Computed values

- Al$_{4}$Ca (space group No. 139), randomly distributed substitutional Al on Ca sites, 6.0 per 100 lattice sites, or 30% of the Ca sites: PBEsol (remark: the lattice partly rebuilt itself on relaxing; a cell changed shape, which a film might not allow) minimum interatomic distance r$_{min}$ for Ca-Ca pairs 3.78 angstrom, minimum interatomic distance r$_{min}$ for Ca-Al pairs 3.05 angstrom, minimum interatomic distance r$_{min}$ for Al-Al pairs 2.50 angstrom